First-principles data

Formula & Space group & Functional & ρ [g cm⁻³] & Average nearest-neighbour interatomic distance [Å] & Cell parameter a [Å] & Unit cell dimension c [Å] & Mean distance between the manganese site and the 12 closest atoms [Å] \\
\hline
Mn-Pt-Ni compound MnPt4Ni4 & I4/mmm, no. 139 & PBEsol & 15.36 & 2.572 & 7.941 & 3.669 & 2.649 \\